tetragonal caesium tetrachloropalladate(II) (#123), neutral chlorine vacancy, 28-atom cell, μi = μi(pure element) by DFT-PBE (remark: doubtful: it includes the strain energy of another functional's geometry) -> E_f 2.30 eV